DFT results

| formula | space group | theory | result |
|---|---|---|---|
| Ta4ZnAlC2 | P-6m2, no. 187 | DFT-r2SCAN | imaginary part of the dielectric constant due to interband transitions at 3 eV 15; imaginary part of the dielectric constant due to interband transitions at 5 eV 8.9 |
| LiUVO6 | P-1, no. 2 | DFT-r2SCAN | number of 2p electrons per oxygen atom in filled states 4.6; oxygen 2p band centre (filled states only, valence band top at zero) -2.22 eV |